Calculated properties

## triclinic CaCd₃Zn₈Te₁₂ in P1, triclinic
HSEsol results
total magnetic moment per atom: 0.00 μB/atom

## orthorhombic SmVO₃ in Pnma, orthorhombic
r2SCAN+U+rVV10 results
remark: 4f moments left out
total magnetic moment per atom: 0.00 μB/atom

## rhombohedral CsAsF₆ (cesium hexafluoroarsenate) in R3̄, rhombohedral
r2SCAN+rVV10 results
total magnetic moment per atom: 0.00 μB/atom

## Mg4Cu in C2/m
OFR2 results
total magnetic moment per atom: 0.00 μB/atom